First-principles data

r²SCAN+D3(BJ) gives monoclinic C₁₀H₂Cl₂O₂S₂ (P2₁/c) (at 8 GPa) a theoretical VBM–CBM gap of 0.3 eV.

hybrid DFT (HSE06) predicts that orthorhombic Ca1 La1 Li1 S1 Se2 (Cmcm) has a theoretical VBM–CBM gap of 2.4 eV.

OFR2 predicts that orthorhombic Fe8 Mn1 Ni3 (Pmmm) (at 2.5 GPa) has a theoretical VBM–CBM gap of 0.0 eV.

HSE03+SOC predicts that tetragonal S2 Sb3 (I4/mmm) has a theoretical VBM–CBM gap of 0.0 eV.